Computed values

- a shorted capacitor of tetragonal (P4mm) BaTiO3 (001) between RuO2-ended SrRuO3(001) electrodes, 17 cation planes thick, ending in BaO, cubic perovskite SrRuO3 strained to fit the film, abrupt single-domain model, with Ca in place of all the outermost cations at its top interface: RPBE on r²SCAN+rVV10 geometries (remark: not checked against measurements; sensitive to spin; a band edge may be pinned at the Fermi level; a band edge is near the Fermi level in r2SCAN+rVV10, so carriers may spill into the film; such voltages were far off in lab checks, mostly with the wrong sign) built-in voltage (top electron barrier minus bottom, at zero displacement field) 0.04 V